| compound | case | theory | remark | result |
|---|---|---|---|---|
| isolated Mn⁰–Te⁰ atom pair | lowest electronic state found, relative to the separate atoms | scalar-relativistic LDA | not checked against measurements | interaction potential at an internuclear distance of 1.3 Å 43.18 eV; interaction potential at an internuclear distance of 1.4 Å 27.35 eV; interaction potential at an internuclear distance of 1.5 Å 16.66 eV; interaction potential at an internuclear distance of 1.6 Å 9.421 eV; interaction potential at an internuclear distance of 1.8 Å 1.202 eV; interaction potential at an internuclear distance of 2 Å -2.266 eV |
| reaction HfCl(NH3)(g) + e⁻ → HfCl(g) + NH3⁺(g) + 2e⁻ | - | r2SCAN-D4//ωB97X-D3(BJ) | not checked against measurements | thermochemical threshold at 0 K 11.12 eV |
| an adlayer of SiF on Pt(111) | 1.29 nm² cell | rev-vdW-DF2 | the surface itself rearranges | ΔEf per adsorbate at θ = 7.0 nm⁻² (ref. HF(g), SiH4(g), H2(g)) -3.23 eV |
| aqueous C8H5O4⁻ | singlet, protonated at carboxyl O; ligand, in any protonation state: phthalate | ωB97M-V/SMD//B3LYP-D4 with no outer waters | - | HOMO energy -9.059 eV; LUMO energy (may be a diffuse state) 0.568 eV; implicit solvation energy -297.0 kJ/mol; total dipole moment (COM origin) 11.40 D |
| H-terminated Ge(100)-(2×1), one H per surface dimer atom | reaction Ge-H* + GeCl4 → Ge-Cl* + GeHCl3, 1.28 nm² cell, gas at 10 Pa | transition-state theory on HSE06-D3(BJ)//r2SCAN+rVV10 | not checked against measurements; with estimated vibrations | log10 k_des (k_des in s⁻¹) for the gaseous product at 250 °C 12.8 |
| monoclinic hafnium oxide | hafnium-site titanium, net spin 1 μB at charge +1 and 0 μB at charge 0 | HISS | the host also self-traps holes; such values missed their lab check | Franck-Condon photoionization energy for hole release from charge +1 2.34 eV |
| the gas-phase silylation SiH(CH3)3 + SiH4 → CH3Si(CH3)2SiH3 + H2 | - | transition-state theory with Eckart tunneling on PBE0-D3(BJ)//ωB97X-D3(BJ) | not checked against measurements | log10 k at 100 °C (high-pressure limit, k in cm³ molecule⁻¹ s⁻¹) -51.5; log10 k at 200 °C (high-pressure limit, k in cm³ molecule⁻¹ s⁻¹) -43.3; log10 k at 300 °C (high-pressure limit, k in cm³ molecule⁻¹ s⁻¹) -37.8; log10 k at 400 °C (high-pressure limit, k in cm³ molecule⁻¹ s⁻¹) -34.0 |
| methyl-terminated OSG (SiCOH) with Me/Si = 1.0 (Si22C22O33H66 cell) | one Ar atom | PBE0-D3(BJ) on r2SCAN+rVV10 geometries | not checked against measurements; the glass is a bond-switching model | binding energy at the deepest site in the host (free gas as zero, negative if bound, median across 5 cells) -0.16 eV |
| polar orthorhombic (Pca21) Hf0.5Zr0.5O2 with Ge on 6.25% of the cation sites | (001) film at +1% biaxial strain, one quasi-random Hf15Zr15Ge2O64 cell, uniform polarization reversal through the tetragonal structure | r2SCAN+rVV10 | this method missed its lab check; the tetragonal structure is distorted; real films switch at far lower fields | ideal coercive field from the steepest point of the switching energy profile, forward 8.8 MV/cm; Ec (intrinsic, max. path slope, backward) 9.1 MV/cm |
| V_S near the interface of amorphous HfO2 deposited on monolayer WS2 | 1.5 Å into the monolayer WS2 from interface 1, at a site bonded to 3 W | HSE06+D3(BJ) | one site in one model; one charge is only metastable; this method missed its lab check | vertical level above valence band of monolayer WS2 (charge -1 to -2) 2.40 eV; structural relaxation energy after vertical charging, q = -1 to q = -2 0.25 eV; vertical level above valence band of monolayer WS2 (charge -2 to -1) 1.91 eV; structural relaxation energy after vertical charging, q = -2 to q = -1 0.25 eV; ΔQ = (Σ mi ΔR_i²)^½ between charge states -1 and -2 7.4 amu^½ Å |
| reaction Ir(acac)(CO)2* → Ir(CH3C(O)CC(CH3)O)(CO)2* + H* on Ir(111) precovered with 2.5 acac per nm² | 1.61 nm² cell, acac: acetylacetonate | RPBE//rev-vdW-DF2 | the reactant is unbound in this method, so this means little | intrinsic activation energy of the surface step, from the adsorbed reactant 2.23 eV |
| dissociative ionization of gaseous WH2F into WH2 + F⁺ + 2 e⁻ by electron impact | - | ωB97M-V//ωB97X-D3(BJ) | not checked against measurements | thermochemical threshold at 0 K 23.30 eV |
| gaseous GaMe3(C2H4)⁺ | doublet, cation of: (ethylene)trimethylgallium | ωB97X-D3(BJ) | - | minimum Ga–C distance between central atom and ligand 1.935 angstrom; longest centre–ligand distance r_max(Ga–C) 2.579 angstrom; smallest C–Ga–C bond angle 98 °; largest C–Ga–C bond angle 149 °; smallest C-Ga-C2H4 angle 99 degrees; largest C-Ga-C2H4 angle 101 degrees |
| wurtzite ZnO with Na on 4.17% of the cation sites and B on 4.17% of the cation sites | stress-free, one quasi-random Zn44Na2B2O48 cell | DFT-LDA | not checked against measurements | static relative permittivity εr normal to c at constant strain 9.47; εzz (static, z ∥ c) at constant strain 9.95 |
| product complex of the gas-phase protolysis NiCp2 + CH3OH → Ni(CH3O)Cp + CpH | triplet | ωB97X-D3(BJ) | - | distance between the H and C atoms that become bonded in the reaction 1.11 angstrom; Mayer bond order (MBO) of the H–C bond created during the reaction 0.91 |
| breaking of the Si–N bond by two molecules of aqueous HF in a Si(NHSiH3)2(OH)-NHSiH3 cluster representing silicon nitride | 3 further explicit waters, etchant at 1 mol/L, its parts already together, associative path | LC-ωPBE-D3(BJ)/SMD//B3LYP-D4 | this method missed its lab check | G(reactant complex) − G(separated reactants) at 25 °C 17.8 kJ/mol; first transition-state free energy with respect to infinitely separated reactants (silicon–fluorine bond formation and hydrogen transfer, 25 °C) 47.1 kJ/mol; Gibbs free energy change for forming the intermediate adduct from the separated reactants at 25 °C 5.7 kJ/mol; G_rel(TS2) at 25 °C (Si–N bond rupture, isolated reactants = 0) 11.0 kJ/mol; relative Gibbs energy of the post-reaction complex (25 °C, separated reactants as zero) -44.5 kJ/mol |